{"formula": "Cu(IO₃)₂", "sg": "P2₁/m", "case": "(100) facet, top layer O, then I and 4 O", "xc": "r2SCAN+rVV10", "local moment on the copper atoms nearest the surface [μB]": 0.68}
{"formula": "Rb2CoF4", "sg": "I4/mmm", "case": "(114) surface, ending in RbF over half a plane of F and Co", "xc": "r2SCAN+U", "local moment on the cobalt atoms nearest the surface [μB]": 2.54}
{"formula": "full-Heusler Co₂VSn", "case": "(111) facet, top layer a half-occupied layer of V, then Co", "xc": "DFT-r2SCAN", "local moment on the vanadium atoms nearest the surface [μB]": 2.16, "local moment on the cobalt atoms nearest the surface [μB]": 0.71}
{"formula": "Co₃Al₂Si", "sg": "P4/mmm", "case": "(103) facet, top layer Co₃Al₂Si, then Co₃Al₂Si", "xc": "DFT-r2SCAN", "local moment on the cobalt atoms nearest the surface [μB]": 0.99}
{"formula": "CaCrP₂O₇", "sg": "P1̄", "case": "(101) facet, top layer 2 O, then Cr", "xc": "r2SCAN+U", "local moment on the chromium atoms nearest the surface [μB]": 3.12}
{"formula": "Ag2VF6", "sg": "P42/mnm", "case": "(101) surface, ending in Ag over F", "xc": "r2SCAN+U", "local moment on the vanadium atoms nearest the surface [μB]": 0.78}
{"formula": "BaGdO2", "sg": "R-3m", "case": "(01-12) surface, ending in half a plane of BaGd over O", "xc": "DFT-r2SCAN", "local moment on the gadolinium atoms nearest the surface [μB]": 6.84}
{"formula": "NiPt", "sg": "I4₁/amd", "case": "(101) facet, top layer Ni, then Pt", "xc": "DFT-r2SCAN", "local moment on the nickel atoms nearest the surface [μB]": 1.14, "local moment on the platinum atoms nearest the surface [μB]": 0.38}
{"formula": "CuV₂O₆", "sg": "P1̄", "case": "(011) facet, top layer O, then V", "xc": "DFT-r2SCAN", "local moment on the copper atoms nearest the surface [μB]": 0.61}
{"formula": "VIrSi", "sg": "Pnma", "case": "(100) facet, top layer V, then Ir", "xc": "DFT-r2SCAN", "local moment on the vanadium atoms nearest the surface [μB]": 2.22}
{"formula": "TaV2O6", "sg": "P42/mnm", "case": "(001) surface, ending in VO2 over TaO2", "xc": "DFT-r2SCAN", "local moment on the vanadium atoms nearest the surface [μB]": 0.97}
{"formula": "Ba₂Gd(BO₃)₂Cl", "sg": "P2₁/m", "case": "(100) facet, top layer O, then Ba", "xc": "DFT-r2SCAN", "local moment on the gadolinium atoms nearest the surface [μB]": 6.84}
{"formula": "Ag6VF12", "sg": "R-3", "case": "(11-20) surface, ending in Ag over F and AgF", "xc": "DFT-r2SCAN", "local moment on the vanadium atoms nearest the surface [μB]": 0.63}
{"formula": "YbMo₂Al₄", "sg": "I4/mmm", "case": "(101) facet, top layer 2 Al, then Mo", "xc": "DFT-r2SCAN", "local moment on the ytterbium atoms nearest the surface [μB]": 0.35}
{"formula": "GdRh2", "sg": "Fd-3m", "case": "(311) surface, ending in half a plane of Rh over Gd", "xc": "DFT-r2SCAN", "local moment on the gadolinium atoms nearest the surface [μB]": 7.13}
{"formula": "monoclinic FeNbO₄", "sg": "P2/c", "case": "(001) facet, top layer 2 O, then FeNb", "xc": "r2SCAN+U", "local moment on the iron atoms nearest the surface [μB]": 3.89}
{"formula": "MnMo₂F₁₂", "sg": "P1̄", "case": "(011) facet, top layer F, then F and F", "xc": "r2SCAN+U+rVV10", "local moment on the molybdenum atoms nearest the surface [μB]": 0.51, "local moment on the manganese atoms nearest the surface [μB]": 4.14}
{"formula": "VCr2Ga", "sg": "Ama2", "case": "(010) surface, ending in half a plane of Ga over VCr", "xc": "DFT-r2SCAN", "local moment on the vanadium atoms nearest the surface [μB]": 2.09, "local moment on the chromium atoms nearest the surface [μB]": 3.25}
{"formula": "GdB12", "sg": "Fm-3m", "case": "(110) surface, ending in half a plane of GdB2 over 5 B", "xc": "DFT-r2SCAN", "local moment on the gadolinium atoms nearest the surface [μB]": 6.94}
{"formula": "C15 NpOs₂", "case": "(111) facet, top layer a half-occupied layer of Os, then Np", "xc": "DFT-r2SCAN", "local moment on the osmium atoms nearest the surface [μB]": 0.14, "local moment on the neptunium atoms nearest the surface [μB]": 3.77}
{"formula": "Gd₂Cu₂Cd", "sg": "P4/mbm", "case": "(201) facet, top layer Cu, then Gd", "xc": "DFT-r2SCAN", "local moment on the gadolinium atoms nearest the surface [μB]": 7.25}
{"formula": "Co2GaAl", "sg": "P4/mmm", "case": "(001) surface, ending in half a plane of Co over GaAl", "xc": "DFT-r2SCAN", "local moment on the cobalt atoms nearest the surface [μB]": 1.74}
{"formula": "MnInF₃", "sg": "P1̄", "case": "(001) facet, top layer In, then F", "xc": "r2SCAN+U+rVV10", "local moment on the manganese atoms nearest the surface [μB]": 4.14}
{"formula": "ZrFe₅P₃", "sg": "Pnma", "case": "(001) facet, top layer P, then Fe and Fe", "xc": "DFT-r2SCAN", "local moment on the iron atoms nearest the surface [μB]": 2.44}